crystal; space group; case; method; calculated energy gap [eV]
ordered HgTe0.25Se0.75; P-43m; -; PBEsol; 0.00
Mg2Zn3S4Te; R3m; +1.5% biaxial (0001) strain at constant perpendicular cell length; GW (G0W0@r²SCAN); 1.72
CaHfPt2Sn; I-4m2; keeping the CaTiPt2Sn lattice; vdW-DF3-opt2; 0.00
Ir2RhCu; I-4m2; -; PBEsol; 0.00
MgCdSSe; R3m; -; DD-RSH-CAM; 2.82
Sr2Pd3; Immm; -; r²SCAN; 0.00
V2Pt3; I4/mmm; -; HSE06; 0.00
SrZrO3; Imma; -; HSE06; 5.16
ZnSiO3; R3c; -; DD-RSH-CAM+SOC; 7.70
Ga2Al2As3Sb; C2; -; r²SCAN; 1.24
LaZr2Ir2; I4/mmm; external pressure of 2 GPa; HSE06; 0.00
ScGe; Cmcm; under biaxial strain of -0.8% in the (001) plane; HSE06; 0.00